Relaxed structures from a DFT study of these cases:
- a 2-atom Sb cluster on hydroxylated monoclinic HfO2(-111), with 2.3 terminal OH and 2.3 bridging OH per nm²
- a single Sb adatom on hydroxylated monoclinic HfO2(-111), with 2.3 terminal OH and 2.3 bridging OH per nm²
- a 3-atom Sb cluster on hydroxylated monoclinic HfO2(-111), with 2.3 terminal OH and 2.3 bridging OH per nm²
- a 4-atom Sb cluster on hydroxylated monoclinic HfO2(-111), with 2.3 terminal OH and 2.3 bridging OH per nm²
- a 5-atom Sb cluster on hydroxylated monoclinic HfO2(-111), with 2.3 terminal OH and 2.3 bridging OH per nm²
- a 6-atom Sb cluster on hydroxylated monoclinic HfO2(-111), with 2.3 terminal OH and 2.3 bridging OH per nm²

They can include metastable forms and reference structures, such as a clean host or a free molecule. Learned potentials proposed many of the starting structures, and made any amorphous part.

A slab (H12Hf36O78Sb4), relaxed in rev-vdW-DF2 with the first 45 atoms held:
130
Lattice="11.8704 0 0 -4.9449 11.0328 0 0 0 29.8" pbc="T T F"
H 5.752 0.768 2.002
H 0.146 4.445 2.002
H 6.412 8.123 2.002
O 6.536 0.736 2.554
O 0.931 4.414 2.554
O 7.197 8.091 2.554
H 7.313 2.318 2.788
H 1.708 5.995 2.788
H -3.897 9.673 2.788
O 7.826 3.063 3.194
O 2.221 6.74 3.194
O -3.384 10.418 3.194
O 10.59 0.437 3.717
O 4.985 4.115 3.717
O -0.62 7.792 3.717
O 4.18 0.523 3.891
O -1.425 4.201 3.891
O 4.84 7.878 3.891
O 1.743 1.993 4.308
Hf 9.5 2.306 4.263
O 8.008 5.67 4.308
Hf 3.895 5.984 4.263
O 2.403 9.348 4.308
Hf -1.71 9.662 4.263
Hf 6.26 0.164 4.484
O 8.253 0.694 4.527
Hf 3.756 2.563 4.467
Hf 0.655 3.842 4.484
O 2.648 4.372 4.527
Hf -1.849 6.241 4.467
Hf 6.92 7.519 4.484
O -2.957 8.05 4.527
Hf 4.416 9.918 4.467
Hf 0.508 0.409 4.787
Hf 6.773 4.087 4.787
Hf 1.168 7.764 4.787
O 5.818 2.115 5.187
O 0.212 5.793 5.187
O 6.478 9.47 5.187
O -0.556 2.245 5.378
O 5.71 5.923 5.378
O 0.105 9.6 5.378
O 8.502 3.201 5.728
O 2.897 6.879 5.728
O -2.708 10.556 5.728
O 3.697 2.768 6.447
O 4.354 10.122 6.446
O -1.908 6.448 6.455
O 6.618 0.146 6.798
O 1.009 3.842 6.815
O 7.281 7.498 6.812
O 0.203 0.297 6.959
O 6.47 3.974 6.954
O 0.867 7.645 6.96
Hf 5.495 1.974 7.307
Hf -0.128 5.661 7.326
Hf 6.154 9.333 7.31
O 4.224 0.41 7.633
Hf -0.271 2.285 7.598
O -1.39 4.089 7.636
Hf 5.999 5.953 7.571
O 4.88 7.766 7.632
Hf 0.395 9.63 7.572
O 9.626 1.676 7.7
O 4.009 5.355 7.687
O -1.58 9.024 7.698
Hf 8.507 3.485 7.777
Hf 2.905 7.173 7.765
Hf -2.703 10.84 7.763
Hf 8.359 0.113 8.015
Hf 2.756 3.785 8.011
Hf -2.84 7.46 8.039
O 1.776 1.794 8.363
O 8.027 5.463 8.396
O 2.428 9.147 8.384
O 7.231 1.944 8.537
O -3.974 9.3 8.535
O 1.62 5.626 8.582
O 4.556 2.999 8.877
O -1.051 6.648 8.923
O 5.204 10.352 8.873
O -0.275 2.558 9.639
O 5.95 6.182 9.617
O 0.375 9.885 9.615
O 3.208 7.198 9.947
O -2.398 10.876 9.942
O 8.807 3.503 9.98
O 2.432 3.654 10.127
O -3.193 7.336 10.142
O 3.077 11.001 10.127
Hf 1.468 1.66 10.518
Hf 7.722 5.344 10.551
Hf 2.129 9.036 10.557
O 6.243 8.723 10.748
O 5.602 1.383 10.775
Hf 1.985 5.612 10.799
Hf -3.63 9.283 10.848
Hf 7.601 1.916 10.872
Hf 4.498 3.192 10.851
O 0.019 5.063 10.948
Hf -1.128 6.889 10.938
Hf 5.145 10.552 10.85
O 0.231 0.08 11.012
O 6.5 3.763 11.084
Hf 5.004 7.142 11.099
O 0.92 7.444 11.064
Hf -0.602 10.825 11.091
Hf -1.282 3.473 11.198
O 9.667 1.527 11.452
O 4.013 5.24 11.505
O -1.568 8.944 11.459
O 3.269 1.654 11.625
O -2.368 5.338 11.578
O 3.917 9.002 11.644
O 0.497 2.605 12.139
O 6.674 6.386 12.167
O 1.073 10.057 12.162
H 1.041 3.289 12.59
H 7.184 7.164 12.557
H 1.592 10.814 12.582
O 7.292 1.317 12.804
O 7.868 8.739 12.783
O 1.833 5.025 12.914
H 2.76 4.968 13.222
H 8.062 1.286 13.396
H -3.266 8.705 13.418
Sb -0.876 7.609 14.238
Sb 10.163 3.453 14.41
Sb 0.466 5.226 14.727
Sb 9.138 5.859 15.353

A slab (H12Hf36O78Sb4), relaxed in PBEsol with the first 45 atoms held:
130
Lattice="11.8704 0 0 -4.9449 11.0328 0 0 0 29.8" pbc="T T F"
H 5.752 0.768 2.002
H 0.146 4.445 2.002
H 6.412 8.123 2.002
O 6.536 0.736 2.554
O 0.931 4.414 2.554
O 7.197 8.091 2.554
H 7.313 2.318 2.788
H 1.708 5.995 2.788
H -3.897 9.673 2.788
O 7.826 3.063 3.194
O 2.221 6.74 3.194
O -3.384 10.418 3.194
O 10.59 0.437 3.717
O 4.985 4.115 3.717
O -0.62 7.792 3.717
O 4.18 0.523 3.891
O -1.425 4.201 3.891
O 4.84 7.878 3.891
O 1.743 1.993 4.308
Hf 9.5 2.306 4.263
O 8.008 5.67 4.308
Hf 3.895 5.984 4.263
O 2.403 9.348 4.308
Hf -1.71 9.662 4.263
Hf 6.26 0.164 4.484
O 8.253 0.694 4.527
Hf 3.756 2.563 4.467
Hf 0.655 3.842 4.484
O 2.648 4.372 4.527
Hf -1.849 6.241 4.467
Hf 6.92 7.519 4.484
O -2.957 8.05 4.527
Hf 4.416 9.918 4.467
Hf 0.508 0.409 4.787
Hf 6.773 4.087 4.787
Hf 1.168 7.764 4.787
O 5.818 2.115 5.187
O 0.212 5.793 5.187
O 6.478 9.47 5.187
O -0.556 2.245 5.378
O 5.71 5.923 5.378
O 0.105 9.6 5.378
O 8.502 3.201 5.728
O 2.897 6.879 5.728
O -2.708 10.556 5.728
O 3.701 2.773 6.433
O -1.904 6.45 6.433
O 4.362 10.127 6.434
O 6.615 0.151 6.788
O 1.009 3.828 6.786
O 7.273 7.509 6.79
O 0.21 0.299 6.938
O 6.473 3.98 6.938
O 0.868 7.654 6.937
Hf 5.491 1.976 7.288
Hf -0.114 5.652 7.288
Hf 6.149 9.331 7.291
Hf -0.264 2.281 7.545
Hf 0.395 9.637 7.54
O 4.22 0.415 7.601
O -1.383 4.091 7.607
Hf 5.999 5.963 7.559
O 4.881 7.769 7.606
O 9.628 1.686 7.684
O 4.023 5.362 7.687
O -1.585 9.042 7.684
Hf 8.508 3.498 7.752
Hf 2.906 7.17 7.757
Hf -2.702 10.852 7.752
Hf 8.365 0.124 7.989
Hf 2.757 3.799 7.988
Hf -2.848 7.478 7.987
O 1.766 1.798 8.356
O 8.028 5.478 8.354
O 2.423 9.15 8.355
O 7.235 1.955 8.504
O 1.63 5.626 8.506
O -3.977 9.306 8.513
O 4.548 2.999 8.84
O -1.055 6.679 8.839
O 5.216 10.357 8.848
O -0.276 2.549 9.574
O 5.983 6.237 9.595
O 0.374 9.909 9.568
O 8.805 3.527 9.92
O 3.202 7.195 9.93
O -2.408 10.883 9.922
O 2.431 3.66 10.079
O -3.172 7.342 10.08
O 3.086 11.028 10.071
Hf 1.467 1.689 10.515
Hf 7.733 5.362 10.508
Hf 2.115 9.039 10.499
O -0.004 5.08 10.747
O 5.598 1.402 10.753
Hf 7.594 1.935 10.793
Hf 4.492 3.21 10.802
Hf 1.992 5.609 10.794
Hf -1.112 6.886 10.8
O 6.261 8.762 10.798
Hf -3.615 9.291 10.788
Hf 5.147 10.578 10.815
O 0.248 0.099 11.015
Hf -1.253 3.473 11.04
O 6.507 3.772 11.006
O 0.9 7.45 11.006
Hf -0.595 10.828 11.04
Hf 5.007 7.154 11.093
O 9.661 1.58 11.408
O 4.058 5.236 11.414
O -1.549 8.93 11.412
O 3.905 9.038 11.513
O 3.266 1.668 11.568
O -2.334 5.346 11.561
O 0.427 2.733 12.09
O 6.736 6.388 12.086
O 1.084 10.086 12.087
H 1.619 10.886 12.45
H 0.958 3.524 12.469
H 7.257 7.163 12.481
O 7.314 1.249 12.704
O 1.697 4.942 12.71
O -3.86 8.643 12.733
H 8.132 1.122 13.215
H 2.512 4.873 13.235
H -3.013 8.582 13.206
Sb 5.632 9.64 14.244
Sb 4.219 7.203 14.502
Sb 2.969 9.602 15.268
Sb 5.127 8.589 16.798

A slab (H12Hf36O78Sb4), relaxed in rev-vdW-DF2 with the first 45 atoms held:
130
Lattice="11.8704 0 0 -4.9449 11.0328 0 0 0 29.8" pbc="T T F"
H 5.752 0.768 2.002
H 0.146 4.445 2.002
H 6.412 8.123 2.002
O 6.536 0.736 2.554
O 0.931 4.414 2.554
O 7.197 8.091 2.554
H 7.313 2.318 2.788
H 1.708 5.995 2.788
H -3.897 9.673 2.788
O 7.826 3.063 3.194
O 2.221 6.74 3.194
O -3.384 10.418 3.194
O 10.59 0.437 3.717
O 4.985 4.115 3.717
O -0.62 7.792 3.717
O 4.18 0.523 3.891
O -1.425 4.201 3.891
O 4.84 7.878 3.891
O 1.743 1.993 4.308
Hf 9.5 2.306 4.263
O 8.008 5.67 4.308
Hf 3.895 5.984 4.263
O 2.403 9.348 4.308
Hf -1.71 9.662 4.263
Hf 6.26 0.164 4.484
O 8.253 0.694 4.527
Hf 3.756 2.563 4.467
Hf 0.655 3.842 4.484
O 2.648 4.372 4.527
Hf -1.849 6.241 4.467
Hf 6.92 7.519 4.484
O -2.957 8.05 4.527
Hf 4.416 9.918 4.467
Hf 0.508 0.409 4.787
Hf 6.773 4.087 4.787
Hf 1.168 7.764 4.787
O 5.818 2.115 5.187
O 0.212 5.793 5.187
O 6.478 9.47 5.187
O -0.556 2.245 5.378
O 5.71 5.923 5.378
O 0.105 9.6 5.378
O 8.502 3.201 5.728
O 2.897 6.879 5.728
O -2.708 10.556 5.728
O 3.695 2.77 6.448
O -1.91 6.445 6.449
O 4.357 10.123 6.45
O 6.617 0.147 6.804
O 1.011 3.824 6.802
O 7.275 7.504 6.806
O 0.206 0.294 6.956
O 6.471 3.976 6.957
O 0.865 7.649 6.956
Hf 5.491 1.978 7.311
Hf -0.114 5.654 7.311
Hf 6.15 9.333 7.313
O 4.219 0.412 7.631
Hf -0.266 2.276 7.573
O -1.383 4.088 7.638
Hf 5.997 5.957 7.586
O 4.881 7.766 7.637
Hf 0.393 9.632 7.568
O 9.625 1.675 7.693
O 4.02 5.352 7.698
O -1.589 9.031 7.693
Hf 8.506 3.489 7.77
Hf 2.903 7.162 7.774
Hf -2.704 10.843 7.771
Hf 8.361 0.112 8.022
Hf 2.753 3.787 8.02
Hf -2.852 7.466 8.02
O 1.767 1.79 8.39
O 8.03 5.47 8.39
O 2.425 9.142 8.389
O 7.232 1.948 8.537
O 1.626 5.619 8.541
O -3.981 9.298 8.55
O 4.551 2.997 8.885
O -1.05 6.678 8.884
O 5.217 10.349 8.892
O -0.285 2.524 9.619
O 5.978 6.217 9.636
O 0.367 9.885 9.611
O 8.806 3.516 9.959
O 3.202 7.181 9.969
O -2.407 10.871 9.961
O 2.424 3.647 10.133
O -3.178 7.328 10.134
O 3.079 11.016 10.125
Hf 2.119 9.025 10.547
Hf 1.469 1.673 10.564
Hf 7.735 5.349 10.558
O 5.593 1.38 10.789
O -0.008 5.055 10.782
O 6.259 8.74 10.844
Hf 7.589 1.922 10.863
Hf 4.49 3.198 10.862
Hf 1.988 5.593 10.867
Hf -1.112 6.872 10.86
Hf -3.617 9.275 10.863
Hf 5.146 10.565 10.873
O 0.247 0.086 11.069
Hf -1.262 3.454 11.1
O 6.505 3.763 11.058
Hf 4.999 7.136 11.147
O 0.9 7.438 11.063
Hf -0.602 10.811 11.098
O 9.656 1.563 11.478
O 4.055 5.222 11.483
O -1.545 8.913 11.471
O 3.261 1.649 11.646
O -2.339 5.326 11.642
O 3.9 9.019 11.59
O 0.418 2.7 12.169
O 6.722 6.356 12.165
O 1.081 10.062 12.164
H 1.602 10.838 12.547
H 0.937 3.464 12.575
H 7.24 7.099 12.589
O 7.298 1.316 12.801
O 1.688 4.991 12.805
O -3.85 8.684 12.828
H 8.097 1.228 13.348
H -3.016 8.633 13.325
H 2.479 4.945 13.366
Sb 5.618 9.753 14.392
Sb 4.247 7.258 14.642
Sb 2.933 9.649 15.427
Sb 5.137 8.662 16.965

A slab (H12Hf36O78Sb5, net moment 1 μB), relaxed in r2SCAN+rVV10 with the first 45 atoms held:
131
Lattice="11.8704 0 0 -4.9449 11.0328 0 0 0 29.8" pbc="T T F"
H 5.752 0.768 2.002
H 0.146 4.445 2.002
H 6.412 8.123 2.002
O 6.536 0.736 2.554
O 0.931 4.414 2.554
O 7.197 8.091 2.554
H 7.313 2.318 2.788
H 1.708 5.995 2.788
H -3.897 9.673 2.788
O 7.826 3.063 3.194
O 2.221 6.74 3.194
O -3.384 10.418 3.194
O 10.59 0.437 3.717
O 4.985 4.115 3.717
O -0.62 7.792 3.717
O 4.18 0.523 3.891
O -1.425 4.201 3.891
O 4.84 7.878 3.891
O 1.743 1.993 4.308
Hf 9.5 2.306 4.263
O 8.008 5.67 4.308
Hf 3.895 5.984 4.263
O 2.403 9.348 4.308
Hf -1.71 9.662 4.263
Hf 6.26 0.164 4.484
O 8.253 0.694 4.527
Hf 3.756 2.563 4.467
Hf 0.655 3.842 4.484
O 2.648 4.372 4.527
Hf -1.849 6.241 4.467
Hf 6.92 7.519 4.484
O -2.957 8.05 4.527
Hf 4.416 9.918 4.467
Hf 0.508 0.409 4.787
Hf 6.773 4.087 4.787
Hf 1.168 7.764 4.787
O 5.818 2.115 5.187
O 0.212 5.793 5.187
O 6.478 9.47 5.187
O -0.556 2.245 5.378
O 5.71 5.923 5.378
O 0.105 9.6 5.378
O 8.502 3.201 5.728
O 2.897 6.879 5.728
O -2.708 10.556 5.728
O 3.7 2.766 6.436
O -1.907 6.445 6.432
O 4.36 10.12 6.432
O 6.612 0.163 6.798
O 1.011 3.824 6.795
O 7.274 7.501 6.784
O 0.201 0.297 6.938
O 6.474 3.974 6.946
O 0.863 7.657 6.944
Hf 5.481 1.982 7.3
Hf -0.11 5.661 7.295
Hf 6.157 9.328 7.29
Hf -0.271 2.276 7.539
O 4.219 0.412 7.608
O -1.382 4.092 7.607
Hf 5.996 5.957 7.562
O 4.886 7.767 7.61
Hf 0.385 9.642 7.575
O 9.612 1.683 7.665
Hf 8.517 3.505 7.743
O 4.025 5.354 7.686
Hf 2.911 7.172 7.747
O -1.583 9.036 7.681
Hf -2.696 10.843 7.76
Hf 8.363 0.113 7.974
Hf 2.764 3.789 7.996
Hf -2.85 7.475 7.982
O 8.038 5.477 8.35
O 2.431 9.156 8.334
O 1.763 1.788 8.351
O 7.228 1.957 8.543
O 1.639 5.634 8.498
O -3.978 9.301 8.501
O -1.062 6.683 8.838
O 5.212 10.357 8.838
O 4.553 2.974 8.864
O -0.311 2.514 9.57
O 5.989 6.227 9.593
O 0.389 9.937 9.61
O 8.817 3.524 9.905
O 3.215 7.216 9.916
O -2.403 10.851 9.937
O 2.408 3.664 10.077
O -3.175 7.338 10.083
O 3.092 11.027 10.076
Hf 1.453 1.671 10.486
Hf 7.741 5.371 10.499
Hf 2.134 9.029 10.472
Hf 7.582 1.946 10.728
O -0.015 5.06 10.692
Hf 1.984 5.611 10.78
Hf -1.11 6.89 10.802
O 6.259 8.748 10.757
Hf -3.611 9.277 10.816
Hf 5.164 10.561 10.795
O 5.632 1.398 10.913
Hf 4.482 3.235 10.853
O 0.237 0.09 11.011
Hf -1.251 3.485 11.032
O 6.528 3.774 10.973
O 0.901 7.44 10.951
Hf 5 7.161 11.085
Hf -0.615 10.831 11.159
O 9.628 1.573 11.439
O 4.047 5.256 11.355
O -1.539 8.901 11.412
O 3.234 1.661 11.47
O -2.336 5.337 11.57
O 3.923 9.048 11.552
O 0.414 2.717 12.089
O 6.727 6.38 12.094
O 1.145 9.953 12.087
H 0.927 3.47 12.487
H 7.234 7.123 12.512
H 1.662 10.591 12.598
O 1.641 5.047 12.706
O -3.896 8.706 12.749
O 7.544 1.394 12.878
H 8.508 1.342 13.006
H -3.109 8.694 13.302
H 2.349 5.111 13.356
Sb 4.459 3.034 13.978
Sb 4.161 0.299 14.53
Sb 4.38 7.036 14.465
Sb 6.631 1.507 14.834
Sb 4.17 4.976 16.059

A slab (H12Hf36O78Sb5, net moment 1 μB), relaxed in r2SCAN+rVV10 with the first 45 atoms held:
131
Lattice="11.8704 0 0 -4.9449 11.0328 0 0 0 29.8" pbc="T T F"
H 5.752 0.768 2.002
H 0.146 4.445 2.002
H 6.412 8.123 2.002
O 6.536 0.736 2.554
O 0.931 4.414 2.554
O 7.197 8.091 2.554
H 7.313 2.318 2.788
H 1.708 5.995 2.788
H -3.897 9.673 2.788
O 7.826 3.063 3.194
O 2.221 6.74 3.194
O -3.384 10.418 3.194
O 10.59 0.437 3.717
O 4.985 4.115 3.717
O -0.62 7.792 3.717
O 4.18 0.523 3.891
O -1.425 4.201 3.891
O 4.84 7.878 3.891
O 1.743 1.993 4.308
Hf 9.5 2.306 4.263
O 8.008 5.67 4.308
Hf 3.895 5.984 4.263
O 2.403 9.348 4.308
Hf -1.71 9.662 4.263
Hf 6.26 0.164 4.484
O 8.253 0.694 4.527
Hf 3.756 2.563 4.467
Hf 0.655 3.842 4.484
O 2.648 4.372 4.527
Hf -1.849 6.241 4.467
Hf 6.92 7.519 4.484
O -2.957 8.05 4.527
Hf 4.416 9.918 4.467
Hf 0.508 0.409 4.787
Hf 6.773 4.087 4.787
Hf 1.168 7.764 4.787
O 5.818 2.115 5.187
O 0.212 5.793 5.187
O 6.478 9.47 5.187
O -0.556 2.245 5.378
O 5.71 5.923 5.378
O 0.105 9.6 5.378
O 8.502 3.201 5.728
O 2.897 6.879 5.728
O -2.708 10.556 5.728
O 3.697 2.767 6.431
O -1.901 6.448 6.441
O 4.358 10.117 6.43
O 6.613 0.143 6.779
O 1.008 3.844 6.8
O 7.276 7.499 6.797
O 0.203 0.3 6.939
O 6.466 3.979 6.94
O 0.869 7.648 6.944
Hf 5.494 1.973 7.288
Hf -0.126 5.663 7.307
Hf 6.156 9.332 7.293
Hf 0.391 9.63 7.542
O 4.224 0.41 7.606
Hf -0.272 2.284 7.562
O -1.385 4.092 7.613
Hf 5.994 5.957 7.562
O 4.882 7.769 7.609
O 9.629 1.681 7.674
O 4.008 5.36 7.675
Hf 2.916 7.18 7.749
O -1.581 9.029 7.675
Hf -2.7 10.844 7.745
Hf 8.511 3.492 7.754
Hf 8.361 0.123 7.974
Hf 2.758 3.789 7.978
Hf -2.841 7.47 8.004
O 1.772 1.795 8.331
O 2.43 9.15 8.349
O 8.031 5.47 8.35
O 7.232 1.951 8.488
O -3.975 9.306 8.501
O 1.628 5.636 8.553
O 4.547 3 8.834
O 5.211 10.362 8.834
O -1.048 6.656 8.884
O -0.268 2.57 9.595
O 5.953 6.197 9.597
O 0.38 9.895 9.57
O 8.81 3.491 9.923
O 3.221 7.213 9.934
O -2.399 10.878 9.905
O 2.421 3.654 10.08
O -3.187 7.349 10.086
O 3.083 11.028 10.062
Hf 1.479 1.665 10.472
Hf 7.715 5.345 10.482
Hf 2.12 9.051 10.495
O 5.601 1.385 10.724
Hf 1.99 5.622 10.732
Hf 7.597 1.92 10.806
Hf 4.501 3.192 10.793
O 6.241 8.744 10.766
Hf -3.625 9.278 10.805
Hf 5.161 10.591 10.792
O 0.036 5.071 10.905
Hf -1.117 6.903 10.877
O 0.244 0.087 10.956
O 6.501 3.757 11.001
O 0.922 7.448 10.986
Hf -0.602 10.828 11.033
Hf -1.271 3.475 11.112
Hf 5.007 7.158 11.113
O 9.671 1.556 11.412
O 4.025 5.209 11.404
O -1.551 8.943 11.388
O -2.365 5.334 11.469
O 3.903 9.083 11.545
O 3.267 1.659 11.565
O 0.47 2.602 12.082
O 6.736 6.359 12.08
O 1.069 10.067 12.091
H 7.233 7.094 12.517
H 1.591 10.808 12.503
H 1.002 3.239 12.576
O 7.304 1.321 12.728
O -3.91 8.726 12.74
O 1.954 5.042 12.89
H 2.923 5.054 13.012
H 8.084 1.273 13.287
H -3.14 8.735 13.315
Sb 4.301 8.032 14.104
Sb -0.987 6.963 14.288
Sb -1.521 4.259 14.383
Sb 1.1 5.161 14.845
Sb 2.11 8.178 15.379

A slab (H12Hf36O78Sb5, net moment 1 μB), relaxed in r2SCAN+rVV10 with the first 45 atoms held:
131
Lattice="11.8704 0 0 -4.9449 11.0328 0 0 0 29.8" pbc="T T F"
H 5.752 0.768 2.002
H 0.146 4.445 2.002
H 6.412 8.123 2.002
O 6.536 0.736 2.554
O 0.931 4.414 2.554
O 7.197 8.091 2.554
H 7.313 2.318 2.788
H 1.708 5.995 2.788
H -3.897 9.673 2.788
O 7.826 3.063 3.194
O 2.221 6.74 3.194
O -3.384 10.418 3.194
O 10.59 0.437 3.717
O 4.985 4.115 3.717
O -0.62 7.792 3.717
O 4.18 0.523 3.891
O -1.425 4.201 3.891
O 4.84 7.878 3.891
O 1.743 1.993 4.308
Hf 9.5 2.306 4.263
O 8.008 5.67 4.308
Hf 3.895 5.984 4.263
O 2.403 9.348 4.308
Hf -1.71 9.662 4.263
Hf 6.26 0.164 4.484
O 8.253 0.694 4.527
Hf 3.756 2.563 4.467
Hf 0.655 3.842 4.484
O 2.648 4.372 4.527
Hf -1.849 6.241 4.467
Hf 6.92 7.519 4.484
O -2.957 8.05 4.527
Hf 4.416 9.918 4.467
Hf 0.508 0.409 4.787
Hf 6.773 4.087 4.787
Hf 1.168 7.764 4.787
O 5.818 2.115 5.187
O 0.212 5.793 5.187
O 6.478 9.47 5.187
O -0.556 2.245 5.378
O 5.71 5.923 5.378
O 0.105 9.6 5.378
O 8.502 3.201 5.728
O 2.897 6.879 5.728
O -2.708 10.556 5.728
O 3.7 2.766 6.437
O -1.907 6.444 6.434
O 4.36 10.122 6.436
O 6.612 0.151 6.789
O 1.009 3.824 6.788
O 7.274 7.503 6.785
O 0.204 0.296 6.94
O 6.468 3.972 6.941
O 0.864 7.654 6.942
Hf 5.488 1.981 7.301
Hf -0.114 5.657 7.295
Hf 6.152 9.335 7.296
Hf -0.271 2.278 7.543
Hf 5.996 5.955 7.547
O 4.222 0.412 7.621
O -1.383 4.089 7.616
O 4.885 7.768 7.62
Hf 0.389 9.637 7.563
O 9.621 1.682 7.674
O 4.021 5.359 7.676
O -1.584 9.037 7.681
Hf 8.511 3.491 7.751
Hf 2.906 7.172 7.75
Hf -2.695 10.846 7.755
Hf 8.358 0.114 7.987
Hf 2.759 3.793 7.99
Hf -2.851 7.469 7.986
O 8.036 5.472 8.349
O 2.431 9.155 8.348
O 1.768 1.793 8.353
O 7.229 1.948 8.519
O 1.63 5.63 8.502
O -3.975 9.305 8.508
O -1.06 6.681 8.841
O 5.208 10.363 8.846
O 4.549 2.998 8.858
O -0.289 2.527 9.576
O 5.988 6.208 9.579
O 0.385 9.899 9.6
O 8.802 3.523 9.919
O 3.199 7.206 9.914
O -2.403 10.877 9.934
O 2.417 3.663 10.084
O -3.189 7.323 10.085
O 3.086 11.011 10.091
Hf 1.455 1.68 10.498
Hf 7.733 5.359 10.508
Hf 2.128 9.034 10.503
O -0.014 5.06 10.729
O 6.258 8.743 10.733
O 5.59 1.394 10.815
Hf 7.585 1.927 10.8
Hf 4.483 3.228 10.833
Hf 1.978 5.61 10.797
Hf -1.117 6.88 10.806
Hf -3.619 9.277 10.803
Hf 5.154 10.561 10.81
O 0.237 0.09 11.008
Hf -1.266 3.467 11.038
O 6.509 3.771 11
Hf 5.002 7.148 11.036
O 0.896 7.443 10.994
Hf -0.616 10.82 11.095
O 9.661 1.567 11.405
O 4.048 5.258 11.399
O -1.547 8.891 11.381
O 3.233 1.685 11.547
O -2.347 5.332 11.581
O 3.929 9.013 11.574
O 0.412 2.713 12.106
O 6.674 6.383 12.104
O 1.123 10.036 12.101
H 0.926 3.48 12.478
H 7.192 7.127 12.507
H 1.631 10.768 12.522
O 1.688 5.026 12.725
O 7.964 8.693 12.733
O 7.358 1.369 12.765
H 8.188 1.323 13.248
H 2.483 4.933 13.259
H -3.114 8.664 13.277
Sb 5.039 2.646 14.22
Sb 3.684 0.159 14.259
Sb 2.395 2.495 15.246
Sb -0.119 10.618 16.776
Sb 4.622 2.391 17.05

A slab (H12Hf36O78Sb5, net moment 1 μB), relaxed in r2SCAN+rVV10 with the first 45 atoms held:
131
Lattice="11.8704 0 0 -4.9449 11.0328 0 0 0 29.8" pbc="T T F"
H 5.752 0.768 2.002
H 0.146 4.445 2.002
H 6.412 8.123 2.002
O 6.536 0.736 2.554
O 0.931 4.414 2.554
O 7.197 8.091 2.554
H 7.313 2.318 2.788
H 1.708 5.995 2.788
H -3.897 9.673 2.788
O 7.826 3.063 3.194
O 2.221 6.74 3.194
O -3.384 10.418 3.194
O 10.59 0.437 3.717
O 4.985 4.115 3.717
O -0.62 7.792 3.717
O 4.18 0.523 3.891
O -1.425 4.201 3.891
O 4.84 7.878 3.891
O 1.743 1.993 4.308
Hf 9.5 2.306 4.263
O 8.008 5.67 4.308
Hf 3.895 5.984 4.263
O 2.403 9.348 4.308
Hf -1.71 9.662 4.263
Hf 6.26 0.164 4.484
O 8.253 0.694 4.527
Hf 3.756 2.563 4.467
Hf 0.655 3.842 4.484
O 2.648 4.372 4.527
Hf -1.849 6.241 4.467
Hf 6.92 7.519 4.484
O -2.957 8.05 4.527
Hf 4.416 9.918 4.467
Hf 0.508 0.409 4.787
Hf 6.773 4.087 4.787
Hf 1.168 7.764 4.787
O 5.818 2.115 5.187
O 0.212 5.793 5.187
O 6.478 9.47 5.187
O -0.556 2.245 5.378
O 5.71 5.923 5.378
O 0.105 9.6 5.378
O 8.502 3.201 5.728
O 2.897 6.879 5.728
O -2.708 10.556 5.728
O 3.698 2.767 6.438
O -1.904 6.446 6.436
O 4.359 10.122 6.435
O 6.612 0.15 6.789
O 1.011 3.826 6.79
O 7.273 7.503 6.784
O 0.203 0.297 6.94
O 6.47 3.975 6.942
O 0.865 7.652 6.942
Hf 5.484 1.983 7.306
Hf -0.113 5.656 7.298
Hf 6.15 9.334 7.296
Hf -0.27 2.28 7.543
Hf 5.997 5.956 7.547
O 4.222 0.41 7.621
O -1.383 4.091 7.614
O 4.883 7.768 7.617
Hf 0.391 9.635 7.551
O 9.623 1.683 7.674
O 4.021 5.36 7.68
O -1.584 9.036 7.676
Hf 8.512 3.494 7.75
Hf 2.906 7.17 7.752
Hf -2.698 10.844 7.753
Hf 8.359 0.115 7.986
Hf 2.763 3.79 8
Hf -2.85 7.471 7.987
O 1.766 1.794 8.354
O 8.038 5.476 8.35
O 2.429 9.154 8.35
O 7.234 1.949 8.513
O 1.63 5.627 8.512
O -3.978 9.301 8.505
O -1.058 6.681 8.849
O 5.206 10.362 8.846
O 4.546 2.996 8.86
O -0.29 2.536 9.576
O 5.992 6.221 9.577
O 0.38 9.889 9.589
O 8.808 3.527 9.917
O 3.196 7.21 9.918
O -2.411 10.866 9.921
O 2.419 3.656 10.098
O -3.182 7.332 10.09
O 3.082 11.011 10.091
Hf 1.452 1.675 10.498
Hf 7.734 5.363 10.505
Hf 2.127 9.035 10.507
O -0.012 5.066 10.75
O 6.254 8.747 10.738
O 5.592 1.388 10.778
Hf 7.585 1.934 10.79
Hf 1.981 5.608 10.803
Hf -1.116 6.886 10.815
Hf -3.625 9.28 10.809
Hf 5.148 10.565 10.811
Hf 4.484 3.22 10.854
O 0.231 0.091 11.003
Hf -1.265 3.47 11.042
O 6.509 3.775 10.975
Hf 5.002 7.151 11.036
O 0.897 7.447 11.007
Hf -0.611 10.818 11.058
O 9.653 1.568 11.405
O 4.051 5.264 11.395
O -1.548 8.912 11.407
O 3.228 1.646 11.546
O -2.348 5.338 11.582
O 3.923 9.017 11.578
O 0.41 2.708 12.103
O 6.673 6.381 12.105
O 1.095 10.052 12.104
H 0.931 3.458 12.493
H 7.19 7.123 12.513
H 1.601 10.789 12.52
O 1.712 5.006 12.736
O 7.957 8.697 12.736
O 7.323 1.403 12.758
H 8.134 1.357 13.274
H 2.517 4.967 13.262
H -3.129 8.684 13.292
Sb 4.899 2.671 14.013
Sb 3.592 0.211 14.544
Sb 2.419 2.574 15.477
Sb 6.389 2.586 16.389
Sb 4.155 1.065 17.219
